When MnTiVTe4 (Cm) is calculated with PET-OMat-S (machine-learned potential) (remark: not the ground state), the volume is 24.6 Å³ per atom.
When C5H8Te3 (C2/c, monoclinic) (at 4 gigapascals) is calculated with GW (G0W0@r2SCAN), the calculated band gap is 1.37 eV.
We ran MACE-MPA-0 (machine-learned potential) on Rb2K2Zn2SnSi (Amm2, orthorhombic) and found that its lowest optical phonon at the zone centre (negative if imaginary) is 40.23 cm⁻¹.
When Al2TeSe4 (C2/m, monoclinic) is calculated with rVV10, the electron effective mass is 0.24 electron masses.
When Ga2In4As3Sb3 (P3m1, trigonal) is calculated with PBEsol, the volume is 29.5 Å³ per atom.
When LuCo3CuC (P6/mmm) is calculated with MACE-MPA-0 (machine-learned potential), the lowest optical phonon at the zone centre (negative if imaginary) is 45.85 cm⁻¹.
When C4Cl3CoO4Pb (R3, rhombohedral) (at the lattice parameters of C4Cl3CoO4Ge) is calculated with HSE06+D3, the calculated smallest direct gap is 3.561 eV.
When MgInSnSb (magnesium indium tin antimonide) (P4mm, tetragonal) is calculated with BLYP, the density of states within about 0.2 eV of the Fermi level is 0.383 states/eV per atom and the mean Fermi velocity is 8.341 10⁵ m/s.
When Cd4HgZnS6 (P3m1) is calculated with PBEsol, the elastic constant C33 is 107.0 GPa, the elastic constant C44 is 15.86 GPa, the Poisson's ratio (Hill average) is 0.368, the longitudinal speed of sound in a polycrystal is 4.080 km/s, the transverse speed of sound in a polycrystal is 1.865 km/s and the elastic Debye temperature is 217.4 K.
We ran PBEsol on Ca2CrP3 (calcium chromium phosphide) (P-1, triclinic) (biaxial ε_∥ = -2%, (001) plane) and found that its density of states within about 0.4 eV of the Fermi level is 0.488 states/eV per atom, its energy relative to the unstrained cell is 4.064 meV/atom and its mean in-plane stress, positive in tension is -1.726 GPa.
When Si2Ge3 (R3m) (at 6 GPa) is calculated with HSE06, the volume is 20.3 Å³ per atom.
When W4Se5S3 (Cm, monoclinic) is calculated with LDA (remark: doubtful: it includes the strain energy of another functional's geometry), the formation energy is -0.76 eV per atom.
When C6H4S4 (P-1, triclinic) is calculated with HSE06+D3(BJ) (remark: doubtful: the cell isn't fully relaxed), the electron effective mass is 2.33 electron masses.
When V5Mn4Cu (P4/mmm) is calculated with MACE-MPA-0 (machine-learned potential), the volume is 12.1 Å³ per atom.
When Ti5VAg8 (Cmmm) (-2.4% biaxial strain in the (001) plane) is calculated with SevenNet-0 (machine-learned potential) (remark: not the ground state), the volume is 17.1 Å³ per atom.
We ran r2SCAN+rVV10 on intermetallic Ca8Co (Fm-3m, cubic) (remark: doubtful) and found that its density of states within about 0.2 eV of the Fermi level is 0.749 states/eV per atom.
We ran HSE06 on RuTaO4 (ruthenium tantalum oxide) (P2/c, monoclinic) and found that its magnetic moment is 0.17 μB per atom.
When intermetallic AuNiSn (P-62m, hexagonal) is calculated with HSE06, the volume is 16.7 Å³ per atom.
We ran vdW-DF2 on nickel indium sulfide (NiIn2S4) (I-4, tetragonal) (remark: doubtful: it includes the strain energy of another functional's geometry) and found that its formation energy is -0.55 eV per atom.
We ran HSE06 on intermetallic Ru2Al3 (I4/mmm, tetragonal) (at 5 gigapascals) and found that its calculated band gap is 0.00 eV.
When La2MnCo3P4 (lanthanum manganese cobalt phosphide) (P-4m2, tetragonal) (at the lattice parameters of La2MnIr3P4) is calculated with PBEsol, the density of states within about 0.2 eV of the Fermi level is 0.682 states/eV per atom, the spin polarisation near the Fermi level is 15.05 %, the shear modulus (Hill average) is 60.60 GPa, the Young's modulus (Hill average) is 146.9 GPa, the elastic constant C11 is 172.9 GPa and the elastic constant C12 is 33.79 GPa.
We ran r2SCAN on SrCaP4 (strontium calcium phosphide) (C2, monoclinic) and found that its volume is 22.5 Å³ per atom.
We ran HSE06 on BaHfV2O8 (P-3m1) and found that its volume is 16.6 Å³ per atom.
We ran r2SCAN+D3(BJ) on Nb3VS8 (niobium vanadium sulfide) (P-6m2, hexagonal) and found that its formation energy is -1.24 eV per atom.
We ran optB86b-vdW on intermetallic Mg6Ir2Ag (P-3m1, trigonal) and found that its density of states within about 0.2 eV of the Fermi level is 0.427 states/eV per atom.
When C4H8N3O4As (P1, triclinic) is calculated with HSE06+D3(BJ) (remark: doubtful), the electron effective mass is 4.48 electron masses.
We ran HSE12 on YZrSbO6 (P-31c, trigonal) and found that its calculated band gap is 6.00 eV.
When zinc-blende manganese telluride is calculated with MS-PBEl, the calculated band gap is 0.20 eV. Experiment gives MnTe (zincblende, F-43m) a band gap of 3.2 eV (film).
When Mn6FeInO2 (manganese iron indium oxide) (Fm-3m, cubic) is calculated with BLYP, the density of states within about 0.2 eV of the Fermi level is 0.573 states/eV per atom, the spin polarisation near the Fermi level is 4.89 % and the largest spin moment on one atom is 3.249 μB.
When Nb2O5 (Pnma) is calculated with PBEsol, the calculated smallest direct gap is 3.043 eV. Measurements on Nb2O5 (orthorhombic, Pbam) find a band gap of 3.5 eV.
When CdInAsTe (R3m, rhombohedral) is calculated with r2SCAN, the formation energy is -0.44 eV per atom.
When intermetallic Au7Pd2In2 (C2/m, monoclinic) is calculated with LDA, the density of states within about 0.4 eV of the Fermi level is 0.392 states/eV per atom.